| Formula | Symmetry | Case | Method | Smallest-magnitude principal value of the ¹⁴N hyperfine tensor [MHz] | Principal component of A(¹⁴N) with the second-largest magnitude [MHz] | Largest-magnitude principal value of the ¹⁴N hyperfine tensor [MHz] | Core contribution to A_iso(¹⁴N) [MHz] |
|---|---|---|---|---|---|---|---|
| wurtzite AlN | P63mc | Tc on Al's site, charge -1, spin 5/2, about C3v symmetry, nucleus: N with 3 Al at 1.83 to 1.84 Å and 1 Tc at 2.15 Å, 2.15 Å from the atom with the most spin, mean of 3 alike | DFT-HSE06 | 1.81 | 2.03 | 2.24 | -1.20 |